DFT results

When LaCuSnTeSe2 in Cmcm is calculated with r2SCAN+rVV10, the mean Bader charge (La) is 1.76 e, the mean Bader charge (Cu) is 0.20 e, the mean Bader charge (Sn) is 0.94 e, the mean Bader charge (Te) is -0.86 e and the mean Bader charge (Se) is -1.02 e.